DFT results

Q: What does r²SCAN give for HfZnGe in #139?
A: The unscreened plasma energy of free electrons is 4.56 eV, the least unscreened plasma energy over polarisations is 3.20 eV, the lowest plasmon is 17.19 eV, the sunlight absorbed by an opaque piece is 47 %, the daylight through a 10 nm film is 24 % and the width of hyperbolic range is 0.00 eV.